DFT results

We ran transition-state theory on optB88-vdW//r²SCAN+rVV10 (no better than guessing on published processes) on the initial uptake of Ge2H6 with no inhibitor on bare Si(100), with buckled dimers (p(2×2)) versus dried amorphous SiO2, with strained, exposed Si and 1.4 free OH per nm² (P_prec = 10 Pa) (remark: r2SCAN+rVV10 missed its lab check on sticking probabilities; first steps on ideal surfaces, not a film's selectivity; one patch of a glass that a learned potential made; the limits are for a further step that takes 1 s or no time; the slab has a lower form; this approach missed its lab check on selectivity) and found that its lower bound on log₁₀ of the uptake rate on bare Si relative to that on dried SiO2 (T = 400 °C) is 5.0, its lower bound on log₁₀ of the uptake rate on bare Si relative to that on dried SiO2 (T = 500 °C) is 4.5, its lower bound on log₁₀ of the uptake rate on bare Si relative to that on dried SiO2 (T = 600 °C) is 2.9, its upper bound of the log10 uptake rate on bare silicon relative to dried SiO2 at 400 °C is 8.8, its upper bound of the log10 uptake rate on bare silicon relative to dried SiO2 at 500 °C is 8.2 and its upper bound of the log10 uptake rate on bare silicon relative to dried SiO2 at 600 °C is 9.3.